Formula, Space group, System, Theory, Remark, Result
tetragonal spinel CuCr2O4, -, "Ag incorporated on the Cu sublattice, 1 in 4", r2SCAN, -, N(E) within ~0.4 eV of EF 0.436 states/eV per atom; spin polarisation near the Fermi level 99.67 %; total spin magnetic moment of the cell 20 μB; maximum local spin moment 2.452 μB
orthorhombic La3Zn2Sn2, No. 71, "neutral native Sn interstitial, 35-atom cell", r2SCAN, doubtful: a label or description may not fit the structure that was computed, N(E) within ~0.4 eV of EF 0.675 states/eV per atom
monoclinic GaAl3N2As2, No. 6, "Zn incorporated on the Al sublattice (site 1 of 3), 1 in 12", HSE06, doubtful, N(E) within ~0.4 eV of EF 0.103 states/eV per atom
orthorhombic NbCoAl, No. 62, -, N12, -, N(E) within ~0.4 eV of EF 0.786 states/eV per atom